Calculated properties

a-InGaZnO₄ at a low density of 4.75 g/cm³, Ga atom (bonded to 4 O; 3.03 Å from the defect) at interstitial H (charge -1; as a hydroxyl; nearest metals Ga at 2.4 Å, In at 2.5 Å, In at 2.6 Å, In at 2.8 Å and Ga at 3.0 Å) by DFT-r2SCAN (remark: not checked against measurements; a learned potential made the glass; it may ionize in a larger cell; metals trap two of the electrons, and in HSE06 such forms are almost never as stable as charge +1; without the cell's charged background, about 0.2 eV higher per unit of positive charge; with the core hole its sign may differ) => initial-state contribution to the Ga 1s binding energy shift from the average over Ga atoms in the defect-free film 0.02 eV, initial-state chemical shift of the Ga 1s XPS binding energy from the same atom's defect-free value -0.09 eV